Co4Cu5Ni in P2/m, no. 10, +1.6% uniaxial strain along [100]; EV93; density of states within about 0.2 eV of the Fermi energy 0.932 states/eV per atom; DOS spin polarization near EF -64.24 %; maximum local spin moment 1.775 μB
NiAgRh3 in Cm, no. 8; PBEsol; density of states within about 0.2 eV of the Fermi energy 1.446 states/eV per atom; DOS spin polarization near EF -13.80 %; maximum local spin moment 0.490 μB
HgMg4O5 in I4/mmm, no. 139; r2SCAN; density of states within about 0.2 eV of the Fermi energy 0.039 states/eV per atom
InMnVH6 in P312, no. 149; PBEsol+SOC; density of states within about 0.2 eV of the Fermi energy 0.226 states/eV per atom; maximum local spin moment 1.086 μB; maximum absolute site-resolved orbital moment m_orb 0.009 μB
Zr3W2 in I4/mmm, no. 139, -0.8% uniaxial strain along [001]; r2SCAN; density of states within about 0.2 eV of the Fermi energy 1.397 states/eV per atom; strain-induced change in total energy 0.329 meV per atom; uniaxial normal stress (compression negative) -0.540 GPa
Ru2PtAl3 in P4/mmm, no. 123, at 20 GPa; SCAN; density of states within about 0.2 eV of the Fermi energy 0.402 states/eV per atom
SrCaCd2O4 in I4/mmm, no. 139; TASK; density of states within about 0.2 eV of the Fermi energy 0.037 states/eV per atom
AlB2-type NbB2 in P6/mmm, no. 191, +1.2% biaxial strain in the (10-10) plane; r2SCAN; density of states within about 0.2 eV of the Fermi energy 0.350 states/eV per atom; mean carrier speed at the Fermi energy 8.204 10⁵ m/s; strain-induced change in total energy 5.065 meV per atom; mean in-plane stress σ∥ (positive = tensile) 7.346 GPa
Ti2ZrSeTe5 in P3m1, no. 156, on the lattice of Hf2ZrSeTe5; LDA; density of states within about 0.2 eV of the Fermi energy 0.531 states/eV per atom
Nb2VNi in Ama2, no. 40, +1.6% uniaxial strain along [010]; HSEsol+SOC; density of states within about 0.2 eV of the Fermi energy 0.702 states/eV per atom
SbBSe in R-3m, no. 166; r²SCAN+rVV10; density of states within about 0.2 eV of the Fermi energy 0.125 states/eV per atom
CuTlTe2 in I-42d, no. 122, +3.38% shear strain between [100] and [001]; TM; density of states within about 0.2 eV of the Fermi energy 0.109 states/eV per atom